{"formula": "Sc6Ru5Ag", "sg": "Immm", "xc": "PBEsol", "formation energy [eV/atom]": -0.5}
{"formula": "MnZr₅Sb₃", "sg": "P6₃/mcm, hexagonal", "case": "Nb_{Zr} defect (8-fold site), 1/20 substitution", "xc": "HSE06", "substitution energy [eV]": 0.8}
{"formula": "LaTaO₄ (lanthanum tantalate)", "sg": "C2/c, monoclinic", "xc": "PBEsol", "formation energy [eV/atom]": -3.3}
{"formula": "TiSi (titanium monosilicide)", "sg": "C2/c, monoclinic", "xc": "PBEsol+DMFT", "largest lasting moment of a d shell in the paramagnet [μB]": 0.082, "largest instantaneous moment of a d shell [μB]": 1.642, "mass enhancement of the quasiparticles": 1.145}